Calculated properties

## m-HfO₂, Sr(Hf)–Hᵢ, charge 0, spin 1/2, about C1 symmetry, nucleus: Hf with 7 O at 1.97 to 2.32 Å, 2.1 Å from the atom with the most spin
HSE06 results
remark: this charge is never the stable one; the isotropic part lacks core polarization
¹⁷⁷Hf Fermi contact hyperfine interaction: -23.3 MHz
¹⁷⁷Hf anisotropic hyperfine parameter b (A∥ = a + 2b): -1.06 MHz